* monoclinic TeAsI [Pm], Pm-ordered, unlike-pair fraction 67%: MS1 (remark: doubtful: it includes the strain energy of another functional's geometry) energy relative to the P21/m ordering 170.9 meV per atom
* monoclinic Mo2SSe3 [Cm]: rev-vdW-DF2 energy relative to the P21/m ordering 3.219 meV per atom